According to r²SCAN, Sr6Ru3O14 in P3 (remark: without LO-TO splitting) has a top zone-centre optical mode of 805 1/cm.
At the r²SCAN level, the Bi 4f core level of Bi3Ru3O11 in Pn-3 (reference: bismuth, in space group 166) shows a binding energy EB (EF = 0) of 158.12 eV, a core-level shift of 1.12 eV, a core-level shift excluding final-state screening of 0.38 eV and a screening contribution to the core-level shift of 0.74 eV.
At the r²SCAN level, CuInAl₄S₈ in #160 (temp. 600 K) shows a cubic anharmonicity of the forces at classical thermal amplitudes as a percentage of the harmonic term of 24, a 100 × τ_4ph⁻¹/τ_total⁻¹ for heat-carrying modes of 11 and a coherences' conductivity κC as a percentage of total lattice thermal conductivity of 19.
At the HSE06 with spin–orbit coupling level, holes in anhydrite (CaSO4) in Cmcm shows a thermoelectric power at 900 K and a carrier density of 1e+18 cm⁻³ of 858 μV K⁻¹, a thermoelectric power at 900 K and a carrier density of 1e+19 cm⁻³ of 660 μV K⁻¹, a thermoelectric power at 900 K and a carrier density of 1e+20 cm⁻³ of 462 μV K⁻¹ and a thermoelectric power at 900 K and a carrier density of 1e+21 cm⁻³ of 266 μV K⁻¹.
At the r2SCAN+rVV10 level, AgBS₂ in #15 shows a formation energy relative to the convex hull of 58 meV atom⁻¹, a cohesive energy Ec of 4.21 eV atom⁻¹ and a D_calc of 4.12 g/cm3.
At the r²SCAN level, Sr₃Ga₂N₄ in #15 (temp. 300 K) shows a frequency at 50% cumulative lattice thermal conductivity for 100 nm grains of 66 1/cm and a frequency at 90% cumulative lattice thermal conductivity for 100 nm grains of 189 1/cm.
According to r²SCAN, Pd₄Se in #114 has a Drude plasma frequency in the a direction of 2.8 eV and a c-axis plasma frequency of 2.3 eV.
At the r²SCAN level, Na₆Pb₃P₄S₁₆ in #160 shows a maximum polar-mode LO frequency ωLO of 568 1/cm.